Computed values

[DFT-r2SCAN] rock-salt ScN: computed VBM–CBM gap = 0.33 eV [lab value: band gap = 0.9 eV]
[DFT-PBEsol] Mg2SnSiN4 (space group Pc): electron band mass = 0.27 m₀
[DFT-PBE] Fe2O3 (space group R-3c): net magnetic moment μ = 0.41 μ_B/atom [lab value: Fe2O3 (γ (maghemite), cubic): saturation moment per atom = 0.48 μB]
[HSE03] Sb4Se3Te3 (space group P2/m), 2D slab, 2 layers thick: conduction band minimum below the vacuum level = 4.68 eV